Relaxed structures from a DFT study of randomly placed P atoms on Al sites in RuAl (Pm-3m); 6.1 per 100 lattice sites, or 12% of the Al sites

They can include metastable forms, forms that only their symmetry keeps from distorting, and reference structures, such as a clean host or a free molecule. Many lattices were held, and may come from another functional. Learned potentials proposed many of the starting structures, and made any amorphous part.

A periodic cell (93 Al, 13 P and 106 Ru atoms), relaxed in PBEsol with the lattice free:
212
Lattice="-0.0025 -11.8389 5.93 2.9588 -5.9212 -11.8647 14.8257 2.966 2.9713" pbc="T T T"
P 4.443 -7.412 -10.383
Ru 5.927 -8.893 -8.989
Ru 2.973 -5.929 -9.003
Ru 3.032 -8.818 -8.94
Ru 5.841 -5.998 -8.935
Ru 8.9 -5.909 -8.891
Ru 11.834 -5.913 -8.909
Ru 3.05 -11.915 -8.814
Ru 17.759 -2.93 -8.788
Al 7.39 -4.438 -7.499
P 4.439 -13.346 -7.391
Al 4.477 -10.3 -7.429
Al 10.344 -10.317 -7.418
Al 7.404 -7.394 -7.425
Al 10.357 -7.4 -7.418
Al 13.339 -7.397 -7.42
Al 16.233 -4.502 -7.403
Al 4.459 -4.428 -7.43
Al 10.341 -4.414 -7.404
Al 13.352 -4.436 -7.417
Al 7.403 -10.382 -7.345
Al 4.442 -7.396 -7.343
Ru 2.973 -14.798 -5.968
Ru 3.04 -11.9 -6.002
Ru 5.903 -11.936 -5.959
Ru 11.78 -11.905 -5.976
Ru 2.973 -2.949 -5.968
Ru 14.872 -2.888 -5.981
Ru 5.938 -14.711 -5.946
Ru 8.869 -11.94 -5.903
Ru 2.955 -8.895 -5.929
Ru 5.93 -8.881 -5.936
Ru 8.888 -8.868 -5.943
Ru 11.859 -8.884 -5.925
Ru 14.834 -8.88 -5.933
Ru 2.967 -5.922 -5.94
Ru 5.971 -5.861 -5.898
Ru 11.846 -5.915 -5.943
Ru 14.821 -5.926 -5.911
Ru 8.839 -5.847 -5.887
Ru 5.999 -2.958 -5.866
Ru 11.86 -2.953 -5.929
Ru 8.762 -2.959 -5.782
Al 7.382 -16.349 -4.473
Al 4.509 -16.21 -4.466
P 7.41 -13.311 -4.459
Al 4.452 -10.372 -4.45
Al 10.366 -10.36 -4.524
Al 16.33 -7.396 -4.457
P 7.385 -4.537 -4.469
Al 1.472 -4.433 -4.453
Al 4.379 -4.429 -4.457
Al 13.342 -4.422 -4.456
Al 16.31 -4.428 -4.461
Al 10.435 -1.464 -4.519
Al 4.36 -13.343 -4.386
Al 10.44 -13.313 -4.376
Al 13.321 -13.312 -4.442
Al 13.325 -10.378 -4.435
Al 16.248 -10.375 -4.443
Al 7.423 -10.307 -4.448
Al 7.419 -7.466 -4.434
Al 4.449 -7.388 -4.442
Al 10.363 -7.388 -4.441
Al 13.321 -7.411 -4.444
Al 10.437 -4.419 -4.436
Al 16.304 -1.494 -4.382
Al 13.311 -1.446 -4.449
Ru 8.817 -14.74 -3.061
Ru 6.002 -11.904 -3.054
Ru 6.08 -2.964 -3.098
Ru 2.881 -14.89 -3.035
Ru 5.967 -14.763 -3.027
Ru 11.848 -14.807 -2.973
Ru 2.97 -8.88 -2.955
Ru 14.819 -8.87 -2.974
Ru 5.976 -5.856 -3.002
Ru 11.863 -5.912 -2.972
Ru 14.819 -5.919 -2.964
Ru 8.827 -5.833 -3.018
Ru 14.802 -2.962 -2.977
Ru 8.881 -2.879 -2.976
Ru 14.879 -14.731 -2.933
Ru 14.897 -11.912 -2.907
Ru 2.98 -11.841 -2.946
Ru 8.913 -11.805 -2.939
Ru 11.798 -11.772 -2.906
Ru 5.926 -8.877 -2.948
Ru 8.948 -8.927 -2.897
Ru 11.802 -8.929 -2.912
Ru 2.954 -5.916 -2.945
Ru 2.976 -2.944 -2.949
Ru 11.806 -2.882 -2.913
Al 4.467 -4.419 -1.558
Al 1.48 -1.454 -1.551
Al 10.326 -13.407 -1.477
Al 4.455 -13.327 -1.489
Al 7.419 -13.327 -1.489
Al 13.257 -13.305 -1.487
P 16.299 -13.324 -1.476
Al 4.454 -10.365 -1.466
Al 7.321 -10.369 -1.477
P 10.37 -10.36 -1.5
Al 13.423 -10.359 -1.485
Al 1.486 -10.341 -1.537
Al 16.316 -10.279 -1.488
Al 4.444 -7.382 -1.533
Al 7.397 -7.379 -1.478
Al 13.33 -7.403 -1.472
Al 16.312 -7.411 -1.478
Al 10.371 -7.314 -1.494
Al 10.369 -4.486 -1.496
Al 1.503 -4.436 -1.454
Al 13.327 -4.423 -1.472
Al 16.301 -4.432 -1.476
P 10.356 -1.58 -1.501
Al 4.448 -1.485 -1.501
Al 13.405 -1.461 -1.473
Al 1.501 -7.409 -1.449
Al 7.401 -4.432 -1.403
Al 7.335 -1.497 -1.413
Ru 9.026 0.025 -0.164
Ru 11.78 -11.768 -0.064
Ru 8.94 -8.95 -0.069
Ru 8.939 -2.892 -0.054
Ru 11.782 0.007 -0.072
Ru 5.975 -11.902 0.039
Ru 8.875 -11.852 0
Ru 14.86 -11.885 -0.04
Ru 2.914 -11.763 0.042
Ru 11.8 -8.927 -0.04
Ru 14.805 -8.879 0.026
Ru 8.89 -5.915 0.002
Ru 11.857 -5.913 0.018
Ru 14.816 -5.909 0.014
Ru 5.878 -3.025 0.039
Ru 14.826 -2.956 0.023
Ru 11.802 -2.885 -0.046
Ru 2.904 -0.082 0.042
Ru 5.918 0.007 -0.016
Ru 14.823 0.014 0.032
Ru 2.977 -8.871 0.141
Ru 5.867 -8.814 0.06
Ru 3.082 -5.904 0.094
Ru 5.817 -5.911 0.132
Ru 2.973 -2.972 0.089
Al 7.489 -7.419 1.411
Al 1.442 -7.317 1.415
Al 1.481 -13.381 1.47
Al 4.368 -13.317 1.475
P 7.431 -13.2 1.477
P 1.474 -10.369 1.463
Al 4.526 -10.405 1.504
Al 10.337 -10.371 1.503
Al 13.313 -10.371 1.486
Al 7.417 -10.289 1.481
Al 16.302 -10.348 1.482
P 4.442 -7.488 1.508
Al 10.364 -7.417 1.496
Al 13.325 -7.413 1.499
Al 1.423 -4.511 1.489
P 4.424 -4.358 1.497
Al 7.48 -4.446 1.49
Al 10.365 -4.435 1.493
Al 13.342 -4.435 1.487
Al 7.418 -1.478 1.469
Al 10.371 -1.464 1.545
Al 13.331 -1.453 1.476
Al 4.515 -1.423 1.492
Al 10.378 1.487 1.548
Al 13.349 1.499 1.481
Ru 5.968 -11.899 2.91
Ru 8.875 -11.922 2.947
Ru 14.793 -11.82 2.945
Ru 2.916 -11.735 2.919
Ru 5.884 -5.961 2.919
Ru 3.062 -5.928 2.897
Ru 5.859 -3.045 2.917
Ru 11.804 -8.948 3.003
Ru 2.932 -8.784 2.967
Ru 5.959 -8.772 2.985
Ru 14.863 -8.822 3.016
Ru 8.795 -6.013 3.039
Ru 14.881 -5.975 3.038
Ru 11.859 -5.912 2.957
Ru 8.88 -2.968 2.961
Ru 11.872 -2.962 2.972
Ru 14.81 -2.94 2.954
Ru 11.878 0.004 2.956
Ru 14.908 0.092 3.019
Ru 11.701 -11.825 3.101
Ru 8.887 -8.92 3.064
Al 7.334 -10.427 4.431
Al 4.439 -10.348 4.443
Al 4.448 -7.388 4.435
Al 10.362 -4.448 4.449
Al 1.495 -10.418 4.538
Al 13.403 -10.351 4.46
P 10.381 -10.248 4.472
P 7.397 -7.4 4.478
Al 13.27 -7.394 4.456
Al 10.438 -7.34 4.455
Al 13.367 -4.449 4.472
Al 13.372 -1.471 4.469
Ru 8.87 -8.89 5.837
Ru 11.803 -8.94 5.909
Ru 5.941 -8.796 5.922
Ru 14.866 -8.806 5.882
Ru 14.976 -5.924 5.943
Ru 11.856 -5.917 5.957
Al 13.369 -7.4 7.338
Al 7.421 -10.364 7.38

A periodic cell (93 Al, 13 P and 106 Ru atoms), relaxed in PBEsol with the lattice free:
212
Lattice="-2.9659 5.9299 -11.8424 2.9703 -11.8662 -5.9256 -14.8171 -2.958 0.0003" pbc="T T T"
Ru -0.012 -5.939 -17.755
Al -13.304 -7.416 -16.388
Al -7.401 -7.336 -16.406
Al -10.355 -7.405 -16.282
Al -4.457 -7.421 -16.299
Al -1.488 -4.434 -16.279
Al -4.466 -4.517 -16.213
Al -7.393 -4.401 -16.192
Ru -8.78 -8.876 -14.802
Ru -11.913 -8.838 -14.752
Ru -14.748 -5.99 -14.758
Ru -11.914 -5.97 -14.759
Ru -8.821 -5.971 -14.76
Ru -5.981 -5.988 -14.777
Ru -2.948 -5.941 -14.835
Ru 0.061 -5.87 -14.758
Ru -14.828 -2.96 -14.826
Ru -11.783 -2.896 -14.769
Ru -8.942 -2.905 -14.774
Ru -3.031 -2.896 -14.819
Ru -5.796 -2.795 -14.828
Al -10.358 -7.416 -13.406
Al -13.32 -10.44 -13.317
Al -10.36 -10.354 -13.322
P -13.334 -7.416 -13.311
P -7.413 -7.409 -13.318
Al -4.382 -7.416 -13.343
Al -1.463 -7.405 -13.32
Al -10.371 -4.526 -13.32
Al -4.45 -4.52 -13.339
Al -13.312 -4.363 -13.324
Al -7.401 -4.353 -13.333
Al -1.564 -4.442 -13.335
Al -16.304 -1.49 -13.333
Al -13.399 -1.533 -13.32
P -10.382 -1.459 -13.319
Al -7.41 -1.52 -13.325
Al -1.416 -1.49 -13.344
P -7.393 1.465 -13.339
Al -4.395 1.555 -13.344
P -4.441 -1.472 -13.222
Ru -5.984 -8.832 -11.921
Ru -14.742 -5.973 -11.914
Ru -6.003 -5.973 -11.919
Ru 0.069 -5.884 -11.908
Ru -11.795 -2.889 -11.902
Ru -8.942 -2.891 -11.907
Ru -5.874 -2.911 -11.904
Ru -3.01 -2.918 -11.914
Ru -3.024 -0.05 -11.909
Ru -11.781 0.043 -11.88
Ru -5.947 0.01 -11.942
Ru -14.736 0.069 -11.896
Ru -8.931 0.062 -11.875
Ru -14.741 2.925 -11.885
Ru -6.007 2.902 -11.911
Ru -2.98 -8.896 -11.832
Ru 0.004 -8.894 -11.829
Ru -11.841 -8.797 -11.846
Ru -8.913 -8.782 -11.826
Ru -11.84 -6.017 -11.84
Ru -8.887 -6.011 -11.846
Ru -2.96 -5.938 -11.825
Ru -14.83 -2.963 -11.827
Ru -11.841 2.854 -11.789
Ru -8.902 2.862 -11.817
Ru -2.964 2.962 -11.835
Al -13.325 -10.369 -10.362
Al -10.348 -10.431 -10.377
Al -7.392 -10.365 -10.437
Al -4.448 -10.381 -10.429
P -10.37 -7.397 -10.381
Al -1.478 -7.428 -10.353
Al -13.317 -4.449 -10.384
Al -10.371 -4.377 -10.399
Al -7.418 -4.447 -10.399
Al -4.453 -4.45 -10.395
Al -1.466 -4.449 -10.388
Al -16.298 -1.464 -10.383
Al -13.32 -1.46 -10.379
Al -7.411 -1.472 -10.382
Al -1.491 -1.504 -10.386
Al -16.295 1.495 -10.361
P -10.368 1.48 -10.35
Al -4.456 1.473 -10.379
Al -4.454 4.45 -10.379
Al -13.399 -7.405 -10.298
Al -7.323 -7.43 -10.285
Al -4.455 -7.441 -10.348
Al -10.365 -1.517 -10.309
Al -4.448 -1.478 -10.302
Al -13.402 1.513 -10.269
Al -7.352 1.487 -10.299
Ru -11.758 -8.829 -8.971
Ru -11.786 -5.97 -8.951
Ru -8.958 -5.994 -8.974
Ru -11.802 0.086 -8.959
Ru -8.936 0.074 -8.954
Ru -11.852 -11.855 -8.892
Ru -8.865 -8.905 -8.895
Ru 0.011 -5.954 -8.883
Ru -5.914 -5.921 -8.892
Ru -2.971 -5.943 -8.888
Ru -14.818 -2.962 -8.892
Ru -11.866 -2.961 -8.89
Ru -8.871 -2.971 -8.89
Ru -5.94 -2.984 -8.894
Ru -2.947 -2.993 -8.887
Ru -0.007 -2.956 -8.881
Ru -14.815 0 -8.883
Ru -5.938 -0.002 -8.873
Ru -2.954 0.011 -8.888
Ru -9.008 2.982 -8.907
Ru -5.923 2.974 -8.887
Ru -2.974 2.966 -8.888
Ru -8.804 -11.805 -8.837
Ru -5.897 -11.771 -8.779
Ru -5.92 -8.997 -8.795
Ru -0.052 -8.969 -8.818
Ru -2.989 -9.065 -8.722
Al -1.492 -7.375 -7.465
Al -4.441 -1.499 -7.473
Al -10.341 -13.338 -7.408
Al -10.428 -10.373 -7.413
P -7.515 -10.356 -7.427
P -4.452 -10.399 -7.403
P -1.365 -10.386 -7.411
Al 1.542 -10.392 -7.409
Al -13.325 -7.43 -7.42
Al -7.401 -7.351 -7.424
Al -4.434 -7.365 -7.387
Al 1.485 -7.417 -7.408
Al -13.323 -4.454 -7.412
Al -1.488 -4.469 -7.378
Al -10.368 -4.45 -7.416
Al -7.406 -4.449 -7.401
Al -4.43 -4.441 -7.38
Al -13.326 -1.463 -7.42
Al -10.364 -1.473 -7.42
Al -7.404 -1.481 -7.403
Al -1.495 -1.483 -7.391
Al -7.418 1.491 -7.403
Al -4.452 1.473 -7.383
Al -1.501 1.471 -7.384
Al -10.346 -7.424 -7.337
Al -10.385 1.435 -7.331
Ru -2.988 -11.715 -6.054
Ru -8.81 -11.81 -5.957
Ru -5.902 -11.779 -5.986
Ru -0.058 -11.807 -5.981
Ru -8.802 -8.954 -5.977
Ru -5.897 -9.012 -6.019
Ru -11.849 -11.858 -5.919
Ru -11.851 -8.891 -5.925
Ru -2.927 -8.908 -5.9
Ru -0.101 -8.913 -5.915
Ru -0.032 -5.995 -5.856
Ru -11.862 -5.939 -5.928
Ru -8.878 -5.929 -5.92
Ru -5.923 -5.93 -5.917
Ru -14.816 -2.951 -5.924
Ru -8.876 -2.96 -5.915
Ru 0.005 -2.986 -5.935
Ru -11.853 -2.948 -5.926
Ru -3.016 -2.918 -5.857
Ru -3.02 -0.067 -5.85
Ru -14.812 0.005 -5.916
Ru -11.859 0 -5.921
Ru -8.873 -0.003 -5.916
Ru -2.899 -6.01 -5.825
Ru -5.878 -2.91 -5.833
Ru -5.882 -0.078 -5.847
P -1.45 -7.452 -4.566
Al -7.397 -7.406 -4.515
Al -10.366 -4.456 -4.508
Al -4.442 -4.54 -4.486
Al -4.471 1.545 -4.485
Al -10.343 -10.362 -4.444
Al -7.391 -10.397 -4.356
Al -13.346 -7.419 -4.425
Al -10.351 -7.41 -4.44
Al -4.518 -7.428 -4.443
Al 1.547 -7.446 -4.434
Al -13.32 -4.439 -4.443
Al -7.409 -4.449 -4.42
Al -1.496 -4.385 -4.426
Al -13.316 -1.486 -4.412
Al -10.367 -1.474 -4.423
Al -7.489 -1.488 -4.382
P -4.454 -1.478 -4.439
Al -1.42 -1.488 -4.427
Al -1.504 1.47 -4.431
Ru -0.167 -6.07 -2.976
Ru -14.82 -2.956 -2.961
Ru -5.832 -2.972 -2.954
Ru -3.079 -2.953 -2.971
Ru 0.013 -2.976 -2.966
Ru -5.905 -0.021 -2.952
Ru -3.092 -0.029 -2.973
Ru -11.789 -5.872 -2.916
Ru -5.932 -5.927 -2.851
Ru -2.993 -5.89 -2.884
Ru -11.795 -3.009 -2.906
Ru -8.954 -3.021 -2.897
Ru -8.88 -5.943 -2.849
P -10.372 -4.463 -1.485
Al -13.396 -4.438 -1.473
Al -7.397 -4.377 -1.542
Al -7.412 -1.559 -1.476
Al -10.339 -1.477 -1.452
Al -1.51 -1.484 -1.487
Al -4.488 -1.479 -1.396

A periodic cell (93 Al, 13 P and 106 Ru atoms), relaxed in PBEsol with the lattice free:
212
Lattice="-0.0021 -5.9379 11.8799 -8.9007 8.8814 5.9289 -11.8595 -8.8799 -2.9543" pbc="T T T"
Al -13.347 -7.478 -1.557
Al -10.47 -7.403 -1.391
Ru -5.844 -2.982 -0.101
Ru -8.839 -5.978 -0.04
Ru -14.774 -5.941 -0.01
Ru -11.973 -5.905 -0.02
Ru -8.823 -2.911 -0.028
Ru -11.997 -8.878 0.09
P -13.247 -7.315 1.449
Al -1.506 -1.45 1.425
Al -10.327 -7.413 1.48
Al -10.383 -4.456 1.464
Al -16.294 -4.395 1.482
Al -7.386 -4.435 1.479
Al -13.358 -1.481 1.488
Al -10.374 -1.495 1.464
Al -4.438 -1.457 1.509
Al -13.367 -4.398 1.562
Al -4.451 -4.414 1.569
Al -7.377 -1.484 1.558
Ru -14.837 -6.134 2.825
Ru -11.989 -8.889 2.886
Ru -11.919 -5.997 2.91
Ru -8.948 3.025 2.914
Ru -8.908 -8.895 2.987
Ru -8.91 -5.909 2.967
Ru -5.927 -5.915 2.986
Ru -17.81 -2.968 2.97
Ru -14.838 -2.961 2.974
Ru -11.855 -2.963 2.967
Ru -8.887 -2.977 2.955
Ru -5.875 -2.906 3.03
Ru -11.859 0.002 2.96
Ru -8.886 0.011 2.96
Ru -5.812 -0.004 3.041
Ru -17.805 0.105 2.978
Ru -14.902 0.076 3.032
Ru -5.893 2.903 2.998
Ru -2.954 -2.757 3.129
Ru -2.992 0.169 3.098
Al -10.394 -7.42 4.442
Al -16.305 -4.472 4.436
Al -13.353 -4.472 4.429
Al -10.393 -4.452 4.448
Al -4.411 -4.496 4.412
Al -16.331 -1.541 4.444
Al -13.264 1.437 4.44
Al -10.394 1.51 4.447
Al -7.484 1.483 4.445
P -4.548 1.571 4.402
Al -7.436 4.436 4.432
Al -13.345 -10.394 4.53
Al -10.395 -10.374 4.473
Al -13.363 -7.442 4.498
Al -7.41 -7.385 4.468
Al -7.402 -4.44 4.466
P -4.55 -1.586 4.506
P -1.378 -1.589 4.505
Al -19.288 -1.454 4.462
Al -13.355 -1.463 4.455
Al -10.376 -1.479 4.454
Al -7.464 -1.477 4.466
P -16.312 1.483 4.45
P -13.356 4.357 4.481
Al -10.339 4.467 4.522
Ru -2.943 -0.177 5.734
Ru -5.797 -0.002 5.827
Ru -11.855 -8.901 5.944
Ru -14.824 -5.935 5.924
Ru -11.864 -5.935 5.932
Ru -8.902 -5.932 5.939
Ru -17.806 -2.962 5.941
Ru -14.824 -2.965 5.933
Ru -11.873 -2.968 5.933
Ru -8.89 -2.968 5.942
Ru -5.834 -2.966 5.947
Ru -0.042 -2.922 5.906
Ru -8.891 0.001 5.946
Ru -17.747 0.051 5.871
Ru -14.896 0.074 5.886
Ru -5.874 2.898 5.881
Ru -14.84 2.965 5.853
Ru -11.938 3.045 5.893
Ru -8.9 2.968 5.943
Ru -11.96 5.939 5.917
Ru -11.784 -11.941 6.033
Ru -14.818 -8.911 5.961
Ru -8.892 -8.897 5.954
Ru -5.856 -5.84 6.014
Ru -3.014 -2.985 5.963
Ru -11.861 0.008 5.953
Ru -8.908 5.933 5.955
Al -13.334 -10.412 7.356
Al -4.516 -7.493 7.403
Al -16.294 -7.422 7.44
Al -13.339 -7.419 7.447
Al -10.382 -7.417 7.442
Al -7.391 -7.389 7.372
Al -13.348 -4.452 7.427
Al -10.375 -4.454 7.43
Al -7.48 -4.467 7.435
P -4.455 -4.461 7.429
Al -16.309 -4.44 7.426
Al -1.403 -4.389 7.433
Al -19.216 -1.458 7.408
Al -16.304 -1.476 7.419
Al -13.362 -1.472 7.415
Al -10.386 -1.488 7.427
Al -7.388 -1.486 7.401
Al -13.362 1.49 7.413
Al -10.386 1.493 7.413
Al -7.39 1.474 7.401
Al -7.415 4.436 7.419
Al -10.41 4.473 7.44
Al -10.366 -10.305 7.467
Al -4.432 -1.421 7.463
Al -4.437 1.446 7.462
Al -16.305 1.481 7.5
Ru -3.017 -3.075 8.848
Ru -5.873 -3.045 8.823
Ru -8.89 -11.964 8.92
Ru -11.842 -11.855 8.926
Ru -8.85 -8.847 8.947
Ru -2.98 -6.031 8.868
Ru -17.794 -5.934 8.916
Ru -14.838 -5.93 8.915
Ru -11.845 -5.93 8.905
Ru -5.832 -5.945 8.928
Ru -17.804 -2.965 8.921
Ru -14.827 -2.962 8.926
Ru -11.868 -2.969 8.919
Ru -8.892 -2.97 8.913
Ru -14.819 -0.01 8.928
Ru -11.877 0.008 8.921
Ru -8.883 -0.007 8.896
Ru -5.939 -0.018 8.899
Ru -11.858 2.968 8.902
Ru -8.896 2.967 8.904
Ru -5.933 2.952 8.901
Ru -8.968 5.989 8.939
Ru -14.77 -8.959 8.968
Ru -11.923 -8.975 8.981
Ru -8.824 -5.994 8.976
Ru -5.977 -8.784 9.075
Al -19.28 -4.47 10.336
Al -10.38 -1.471 10.346
Al -10.389 1.465 10.347
P -13.345 -10.383 10.403
Al -10.295 -10.388 10.402
Al -7.479 -10.382 10.397
Al -16.316 -7.414 10.413
Al -10.455 -7.43 10.41
P -7.522 -7.419 10.403
Al -13.345 -7.344 10.397
P -4.381 -7.334 10.378
Al -16.332 -4.456 10.421
Al -10.368 -4.453 10.41
Al -1.55 -4.464 10.383
Al -13.337 -4.446 10.411
Al -7.394 -4.4 10.376
Al -16.333 -1.506 10.41
Al -13.309 -1.469 10.425
Al -7.413 -1.495 10.388
Al -4.446 -1.518 10.386
Al -13.32 1.478 10.433
Al -7.426 1.467 10.394
Al -10.394 4.377 10.405
Al -7.433 4.441 10.381
Al -4.45 -4.395 10.456
Ru -5.946 -6.096 11.743
Ru -14.779 -8.967 11.819
Ru -11.912 -8.977 11.832
Ru -8.822 -5.977 11.838
Ru -3.027 -5.978 11.817
Ru -14.836 -5.946 11.894
Ru -11.861 -5.927 11.896
Ru -14.819 -2.957 11.883
Ru -5.945 -2.994 11.875
Ru -11.817 -2.906 11.944
Ru -8.925 -2.932 11.914
Ru -2.893 -2.919 11.935
Ru -14.835 -0.003 11.87
Ru -8.946 -0.012 11.925
Ru -5.921 -0.016 11.857
Ru -8.951 2.891 11.917
Ru -17.887 -5.883 11.976
Ru -17.858 -3.018 11.958
Ru -11.869 2.962 12.005
Ru -11.704 0.007 12.109
Al -4.458 -4.465 13.286
Al -16.235 -4.437 13.31
P -10.34 -1.63 13.314
Al -13.435 -1.458 13.344
P -10.345 1.613 13.34
Al -16.32 -7.408 13.372
Al -10.373 -4.515 13.361
Al -7.398 -4.479 13.36
P -19.277 -4.448 13.383
Al -13.345 -4.434 13.385
Al -16.313 -1.491 13.385
Al -7.37 -1.48 13.359
Al -4.516 -1.51 13.362
Al -7.364 1.456 13.361
Ru -9.134 -0.009 14.685
Ru -20.692 -5.873 14.772
Ru -11.862 -2.823 14.832
Ru -5.946 -0.019 14.846
Ru -8.933 2.907 14.833
Ru -14.812 -2.93 14.949
Ru -12.055 -0.022 15.017
Al -7.45 1.374 16.306
Al -10.347 1.448 16.379
